Simulation summary

formula & space group & system & theory & remark & result \\
\hline
cubic boron arsenide & - & complex formed by an interstitial H atom and an interstitial H atom, in its lowest form at each charge & DD-r²SCAN & not checked against measurements & lowest principal value of the force dipole tensor at defect charge q = 0 (positive when it dilates the crystal) 7.0 eV; middle principal value of the elastic dipole tensor P$_{ij}$ at q = 0 (positive = expands the crystal) 7.0 eV; largest principal value of the elastic dipole tensor in charge state 0 (positive for lattice expansion) 17.5 eV \\
polar orthorhombic hafnium oxide & Pca2$_{1}$, #29 & Ta incorporated on the Hf sublattice, in its lowest form at each charge & DD-r²SCAN & the supercell may bias an open shell's anisotropy; not checked against measurements & lowest principal value of the force dipole tensor at defect charge q = 0 (positive when it dilates the crystal) -3.7 eV; middle principal value of the elastic dipole tensor P$_{ij}$ at q = 0 (positive = expands the crystal) -2.0 eV; largest principal value of the elastic dipole tensor in charge state 0 (positive for lattice expansion) -1.6 eV \\
θ-alumina & - & complex formed by an O-site vacancy and an O-site vacancy, in its lowest form at each charge & DD-r²SCAN & the supercell may bias an open shell's anisotropy; not checked against measurements & algebraically smallest eigenvalue of P$_{ij}$, the elastic dipole tensor, in the -1 charge state with E$_{F}$ at the valence-band edge (positive if the crystal expands) -6.7 eV; P$_{2}$ (principal elastic dipole components ordered P$_{1}$ ≤ P$_{2}$ ≤ P$_{3}$, positive = expansive), q = -1, E$_{F}$ = E$_{VBM}$ -1.5 eV; elastic dipole tensor, max. principal value (q = -1, E$_{F}$ at VBM, > 0 for expansion) 2.4 eV \\
cubic scandium oxide & Ia$\bar{3}$, #206 & O-site vacancy, in its lowest form at each charge & r2SCAN & the supercell may bias an open shell's anisotropy; not checked against measurements & algebraically smallest eigenvalue of P$_{ij}$, the elastic dipole tensor, in the +1 charge state with E$_{F}$ at the valence-band edge (positive if the crystal expands) -0.7 eV; P$_{2}$ (principal elastic dipole components ordered P$_{1}$ ≤ P$_{2}$ ≤ P$_{3}$, positive = expansive), q = +1, E$_{F}$ = E$_{VBM}$ 0.9 eV; elastic dipole tensor, max. principal value (q = +1, E$_{F}$ at VBM, > 0 for expansion) 2.3 eV \\
wurtzite aluminum nitride & P6$_{3}$mc, #186 & interstitial Zr atom, in the lowest form on its migration path & PBEsol & not checked against measurements & algebraically smallest eigenvalue of P$_{ij}$, the elastic dipole tensor, in the +2 charge state with E$_{F}$ at the valence-band edge (positive if the crystal expands) 21.7 eV; P$_{2}$ (principal elastic dipole components ordered P$_{1}$ ≤ P$_{2}$ ≤ P$_{3}$, positive = expansive), q = +2, E$_{F}$ = E$_{VBM}$ 22.4 eV; elastic dipole tensor, max. principal value (q = +2, E$_{F}$ at VBM, > 0 for expansion) 41.1 eV \\
3C-SiC & F-43m & O on C's site next to a vacancy of C, in its lowest form at each charge & DD-r²SCAN & not checked against measurements & algebraically smallest eigenvalue of P$_{ij}$, the elastic dipole tensor, in the +1 charge state with E$_{F}$ at the valence-band edge (positive if the crystal expands) -26.8 eV; P$_{2}$ (principal elastic dipole components ordered P$_{1}$ ≤ P$_{2}$ ≤ P$_{3}$, positive = expansive), q = +1, E$_{F}$ = E$_{VBM}$ -1.7 eV; elastic dipole tensor, max. principal value (q = +1, E$_{F}$ at VBM, > 0 for expansion) 18.0 eV \\
diamond cubic Si & Fd-3m & Ga on Si's site next to interstitial Na, in its lowest form at each charge & HSE06 & - & lowest principal value of the force dipole tensor at defect charge q = 0 (positive when it dilates the crystal) 10.3 eV; middle principal value of the elastic dipole tensor P$_{ij}$ at q = 0 (positive = expands the crystal) 10.3 eV; largest principal value of the elastic dipole tensor in charge state 0 (positive for lattice expansion) 10.9 eV \\
alpha-quartz silica & - & interstitial Ca atom, in the lowest form on its migration path & HSE06 & not checked against measurements & algebraically smallest eigenvalue of P$_{ij}$, the elastic dipole tensor, in the +2 charge state with E$_{F}$ at the valence-band edge (positive if the crystal expands) -0.6 eV; P$_{2}$ (principal elastic dipole components ordered P$_{1}$ ≤ P$_{2}$ ≤ P$_{3}$, positive = expansive), q = +2, E$_{F}$ = E$_{VBM}$ 0.6 eV; elastic dipole tensor, max. principal value (q = +2, E$_{F}$ at VBM, > 0 for expansion) 6.9 eV \\
β-gallium oxide & C2/m, #12 & interstitial S atom, in the lowest form on its migration path & r2SCAN & a rival form or path lies close; not checked against measurements & algebraically smallest eigenvalue of P$_{ij}$, the elastic dipole tensor, in the +2 charge state with E$_{F}$ at the valence-band edge (positive if the crystal expands) 18.7 eV; P$_{2}$ (principal elastic dipole components ordered P$_{1}$ ≤ P$_{2}$ ≤ P$_{3}$, positive = expansive), q = +2, E$_{F}$ = E$_{VBM}$ 26.4 eV; elastic dipole tensor, max. principal value (q = +2, E$_{F}$ at VBM, > 0 for expansion) 28.0 eV \\
cassiterite (tin dioxide) & - & Al incorporated on the Sn sublattice, in its lowest form at each charge & HSEsol & not checked against measurements & algebraically smallest eigenvalue of P$_{ij}$, the elastic dipole tensor, in the -1 charge state with E$_{F}$ at the valence-band edge (positive if the crystal expands) -14.1 eV; P$_{2}$ (principal elastic dipole components ordered P$_{1}$ ≤ P$_{2}$ ≤ P$_{3}$, positive = expansive), q = -1, E$_{F}$ = E$_{VBM}$ -9.9 eV; elastic dipole tensor, max. principal value (q = -1, E$_{F}$ at VBM, > 0 for expansion) -8.1 eV \\
cubic indium oxide & - & Ti incorporated on the In sublattice, in its lowest form at each charge & r2SCAN & not checked against measurements & algebraically smallest eigenvalue of P$_{ij}$, the elastic dipole tensor, in the +1 charge state with E$_{F}$ at the valence-band edge (positive if the crystal expands) -8.2 eV; P$_{2}$ (principal elastic dipole components ordered P$_{1}$ ≤ P$_{2}$ ≤ P$_{3}$, positive = expansive), q = +1, E$_{F}$ = E$_{VBM}$ -7.9 eV; elastic dipole tensor, max. principal value (q = +1, E$_{F}$ at VBM, > 0 for expansion) -7.4 eV \\
cubic gallium arsenide & - & complex formed by C incorporated on the As sublattice and an As-site vacancy, in its lowest form at each charge & r2SCAN & the pair may not be bound & algebraically smallest eigenvalue of P$_{ij}$, the elastic dipole tensor, in the -2 charge state with E$_{F}$ at the valence-band edge (positive if the crystal expands) -27.7 eV; P$_{2}$ (principal elastic dipole components ordered P$_{1}$ ≤ P$_{2}$ ≤ P$_{3}$, positive = expansive), q = -2, E$_{F}$ = E$_{VBM}$ -25.9 eV; elastic dipole tensor, max. principal value (q = -2, E$_{F}$ at VBM, > 0 for expansion) -12.4 eV \\
wurtzite GaN & P63mc & Na on Ga's site, in its lowest form at each charge & DD-r²SCAN & not checked against measurements & algebraically smallest eigenvalue of P$_{ij}$, the elastic dipole tensor, in the -1 charge state with E$_{F}$ at the valence-band edge (positive if the crystal expands) 8.9 eV; P$_{2}$ (principal elastic dipole components ordered P$_{1}$ ≤ P$_{2}$ ≤ P$_{3}$, positive = expansive), q = -1, E$_{F}$ = E$_{VBM}$ 11.2 eV; elastic dipole tensor, max. principal value (q = -1, E$_{F}$ at VBM, > 0 for expansion) 12.2 eV \\
boron nitride & F$\bar{4}$3m, #216 & complex formed by In incorporated on the B sublattice and a B-site vacancy, in the lowest form on its migration path & HSE06 & a rival form or path lies close; not checked against measurements & algebraically smallest eigenvalue of P$_{ij}$, the elastic dipole tensor, in the -3 charge state with E$_{F}$ at the valence-band edge (positive if the crystal expands) 28.4 eV; P$_{2}$ (principal elastic dipole components ordered P$_{1}$ ≤ P$_{2}$ ≤ P$_{3}$, positive = expansive), q = -3, E$_{F}$ = E$_{VBM}$ 53.4 eV; elastic dipole tensor, max. principal value (q = -3, E$_{F}$ at VBM, > 0 for expansion) 60.2 eV \\
hcp ruthenium & P6$_{3}$/mmc, #194 & W at a substitutional site & PBEsol & this method missed its lab check & algebraically smallest eigenvalue of P$_{ij}$, the elastic dipole tensor (positive if the crystal expands) 4.7 eV; intermediate eigenvalue of the elastic dipole tensor (positive for lattice expansion) 4.7 eV; largest principal value of the elastic dipole tensor (positive for lattice expansion) 5.8 eV \\
monoclinic zirconia & - & complex formed by Cl incorporated on the O sublattice and an interstitial H atom, in its lowest form at each charge & DD-r²SCAN & not checked against measurements & lowest principal value of the force dipole tensor at defect charge q = 0 (positive when it dilates the crystal) 3.0 eV; middle principal value of the elastic dipole tensor P$_{ij}$ at q = 0 (positive = expands the crystal) 6.9 eV; largest principal value of the elastic dipole tensor in charge state 0 (positive for lattice expansion) 18.3 eV \\
A-type lanthanum oxide & - & interstitial N atom, in the lowest form on its migration path & HSE06 & not checked against measurements & algebraically smallest eigenvalue of P$_{ij}$, the elastic dipole tensor, in the +3 charge state with E$_{F}$ at the valence-band edge (positive if the crystal expands) 8.1 eV; P$_{2}$ (principal elastic dipole components ordered P$_{1}$ ≤ P$_{2}$ ≤ P$_{3}$, positive = expansive), q = +3, E$_{F}$ = E$_{VBM}$ 8.9 eV; elastic dipole tensor, max. principal value (q = +3, E$_{F}$ at VBM, > 0 for expansion) 19.7 eV \\
molybdenum & Im$\bar{3}$m, #229 & interstitial F atom, in the lowest form on its migration path & PBEsol & this method missed its lab check & algebraically smallest eigenvalue of P$_{ij}$, the elastic dipole tensor (positive if the crystal expands) 19.4 eV; intermediate eigenvalue of the elastic dipole tensor (positive for lattice expansion) 19.4 eV; largest principal value of the elastic dipole tensor (positive for lattice expansion) 20.5 eV \\
beta-silicon nitride & - & complex formed by Al incorporated on the Si sublattice and an interstitial O atom, in its lowest form at each charge & HSE06 & not checked against measurements & algebraically smallest eigenvalue of P$_{ij}$, the elastic dipole tensor, in the -1 charge state with E$_{F}$ at the valence-band edge (positive if the crystal expands) 5.4 eV; P$_{2}$ (principal elastic dipole components ordered P$_{1}$ ≤ P$_{2}$ ≤ P$_{3}$, positive = expansive), q = -1, E$_{F}$ = E$_{VBM}$ 12.5 eV; elastic dipole tensor, max. principal value (q = -1, E$_{F}$ at VBM, > 0 for expansion) 14.7 eV \\
rutile germanium dioxide & P4$_{2}$/mnm, #136 & Zn incorporated on the Ge sublattice, in its lowest form at each charge & r2SCAN & not checked against measurements & algebraically smallest eigenvalue of P$_{ij}$, the elastic dipole tensor, in the -2 charge state with E$_{F}$ at the valence-band edge (positive if the crystal expands) 7.1 eV; P$_{2}$ (principal elastic dipole components ordered P$_{1}$ ≤ P$_{2}$ ≤ P$_{3}$, positive = expansive), q = -2, E$_{F}$ = E$_{VBM}$ 13.6 eV; elastic dipole tensor, max. principal value (q = -2, E$_{F}$ at VBM, > 0 for expansion) 15.9 eV \\
carbon & Fd$\bar{3}$m, #227 & interstitial F atom, in the lowest form on its migration path & r2SCAN & depends on the cell's size; a rival form or path lies close; this method missed its lab check & algebraically smallest eigenvalue of P$_{ij}$, the elastic dipole tensor, in the -1 charge state with E$_{F}$ at the valence-band edge (positive if the crystal expands) 10.0 eV; P$_{2}$ (principal elastic dipole components ordered P$_{1}$ ≤ P$_{2}$ ≤ P$_{3}$, positive = expansive), q = -1, E$_{F}$ = E$_{VBM}$ 27.2 eV; elastic dipole tensor, max. principal value (q = -1, E$_{F}$ at VBM, > 0 for expansion) 74.5 eV \\
θ-TaN & P-6m2 & vacancy of Ta & RPBE & not checked against measurements & algebraically smallest eigenvalue of P$_{ij}$, the elastic dipole tensor (positive if the crystal expands) -20.3 eV; intermediate eigenvalue of the elastic dipole tensor (positive for lattice expansion) -1.7 eV; largest principal value of the elastic dipole tensor (positive for lattice expansion) -1.7 eV \\
wurtzite zinc oxide & - & As incorporated on the O sublattice, in its lowest form at each charge & HSE06 & not checked against measurements & algebraically smallest eigenvalue of P$_{ij}$, the elastic dipole tensor, in the -1 charge state with E$_{F}$ at the valence-band edge (positive if the crystal expands) 14.6 eV; P$_{2}$ (principal elastic dipole components ordered P$_{1}$ ≤ P$_{2}$ ≤ P$_{3}$, positive = expansive), q = -1, E$_{F}$ = E$_{VBM}$ 14.6 eV; elastic dipole tensor, max. principal value (q = -1, E$_{F}$ at VBM, > 0 for expansion) 15.3 eV \\
rock-salt TiN & Fm-3m & Sn on Ti's site next to a vacancy of Ti, in the lowest form on its migration path & PBEsol & a rival form or path lies close; not checked against measurements & algebraically smallest eigenvalue of P$_{ij}$, the elastic dipole tensor (positive if the crystal expands) 5.7 eV; intermediate eigenvalue of the elastic dipole tensor (positive for lattice expansion) 6.8 eV; largest principal value of the elastic dipole tensor (positive for lattice expansion) 7.7 eV \\